| Formula | Case | Method | Remark | Result |
|---|---|---|---|---|
| Br in place of one Mo atom 1.7 Å below the Si-terminated hexagonal MoSi2(10-11) surface | Br relaxes off the site | rev-vdW-DF2 | a host atom moved far off its site; metastable, as a structure with a displaced host atom lies lower | signed vertical distance of Br above the clean slab's top atoms 0.34 Å; shift of Br from its lattice site 2.36 Å; Br–Si NN distance 2.61 Å; Br–Mo NN distance 2.66 Å; Bader charge on Br -0.50 e; maximal displacement magnitude among host atoms 1.46 Å |
| Br substituted for one Si atom 5.4 Å below the Si-terminated C49-TiSi$_{2}$(021) surface | axes a < c < b | rev-vdW-DF2 | the real surface would probably be partly covered by its own adatoms | signed vertical distance of Br above the clean slab's top atoms -5.33 Å; shift of Br from its lattice site 0.11 Å; Br–Ti NN distance 2.60 Å; Br–Si NN distance 2.70 Å; Bader charge on Br -0.78 e; maximal displacement magnitude among host atoms 0.66 Å |